Computed values

At the PET-OMAD-S (machine-learned potential) level, NbSi4Ti (F222) shows a bulk modulus B of 149 GPa.
According to PBE+D3(BJ), a two-dimensional (2D) nanosheet of Bi2OS2 (P4/nmm) (1L nanosheet) has an ionization energy of 5.01 eV.
According to GGA-PBEsol, the (100) surface of ordered Hf0.5Ti0.5GeSi (C2) (film thickness 4.3 Å) has a surface energy per unit area of 1.58 J m⁻².
At the RPBE level, the (100) surface of CdFSbSr (P4/nmm) (film thickness 4.4 Å) shows an ionization energy of 3.43 eV.
According to r²SCAN, a sheet of CrSiTe3 has a largest atomic spin magnetic moment of 3.331 μB.
According to GGA-PBEsol, Na incorporated on the Ca sublattice (NaCa) in CaLi2 (I41/amd) (1 out of 8) has a DOS within ~0.4 eV of E_F of 0.700 states/eV per atom.
At the GGA-PBE level, the (10-10) surface of hexagonal CdTe (film thickness 4.0 Å) shows a surface energy per unit area of 0.16 J m⁻².
At the PBE+D3(BJ) level, a sheet of WMoS4 (Cm) (1 layer) (remark: doubtful) shows a conduction-band effective mass of 0.45 m0.
According to rev-vdW-DF2, a neutral Mg vacancy defect (VMg) (9-fold site) in AgMgY (P31m) (vs. pure elements, 27 atoms/cell) (remark: doubtful: it includes the strain energy of another functional's geometry) has a defect formation enthalpy ΔH_f of 0.64 eV.
According to GGA-PBEsol, the (11-20) surface of MgInAlO4 (R3m) (4.9 Å film) has an ionization energy of 5.65 eV.
According to GGA-PBEsol, a neutral Pt vacancy defect (VPt) (5-fold site) in Pt2Si2Y (P4/nmm) (30 atoms per supercell) has an average nearest-neighbor outward relaxation at the defect site of -0.270 Å and a maximum atomic displacement in the host lattice of 0.302 Å.
According to r²SCAN, a neutral Ge vacancy defect (VGe) (site 3 of 3) in Ge7SeTe6 (R3) (28 atoms per supercell) has an average nearest-neighbor outward relaxation at the defect site of 0.035 Å and a maximum atomic displacement in the host lattice of 0.288 Å.
According to PBE0@PBE, a two-dimensional (2D) nanosheet of InS (P63/mmc) (3 ML) has an ionization energy of 6.76 eV.
According to optB88-vdW, Sb2TiZn (R3m) (remark: doubtful: it includes the strain energy of another functional's geometry) has an enthalpy of formation of 0.01 eV atom⁻¹.
According to DFT-LDA, a neutral Zn vacancy (site 3 of 4) in MgZn4Te5 (Cm) (30-atom cell, from the pure elements) (remark: doubtful: it includes the strain energy of another functional's geometry) has a defect formation enthalpy ΔH_f of 2.43 eV.
At the PBE+U level, the (001) surface of ordered Hf0.5Ti0.5O2 (C2/m) (film thickness 14.5 Å) shows a calculated band gap of 3.34 eV. In experiments on Hf0.5Ti0.5O2 (orthorhombic, Pbcn), the optical gap is 3.42 eV (nanostructure, nanocrystalline sputtered film, allowed indirect transition, optical transmission).
According to r²SCAN, Si4SnGe3 (P-43m) has an atomic volume of 22.7 A^3/atom.
At the HSE06@PBE level, a two-dimensional (2D) nanosheet of BN (P-6m2) (1L nanosheet) shows an ionization energy of 6.64 eV.
According to LAK, the (11-20) surface of layered LiCoO2 (R-3m) (8.4 Å film) has an E_vac − E_CBM of 4.35 eV.
At the GGA-PBEsol level, a neutral Ti vacancy defect (VTi) (site 1 of 2) in ordered Ba0.5Sr0.5TiO3 (Cm) (vs. pure elements, 30 atoms/cell) shows a defect formation enthalpy ΔH_f of 14.95 eV.
At the r²SCAN level, the (11-20) surface of CdZnO2 (P3m1) (6.8 Å film) (remark: doubtful: it includes the strain energy of another functional's geometry) shows a surface energy per unit area of 0.85 J m⁻².
According to SevenNet-0 (machine-learned potential), AlInN6Sc4 (C2/m) has a Voigt–Reuss–Hill shear modulus of 110.1 GPa, a VRH Young's modulus of 281.0 GPa, a highest phonon frequency at q = 0 for the cell used in the calculation of 664.0 cm^-1 and a mixing energy relative to Sc2InN3 and Sc2AlN3 in the Immm structure of 1.658 meV per atom.
At the PET-OMAD-S (machine-learned potential) level, a neutral C vacancy (site 1 of 3) in Si3C2Ge (Pmm2) (24-atom cell, from the pure elements) shows a defect formation enthalpy ΔH_f of 2.18 eV.
At the GGA-PBEsol level, the (001) surface of N2NbTi (I41/amd) (film thickness 4.3 Å) shows a vacuum work function of 3.01 eV.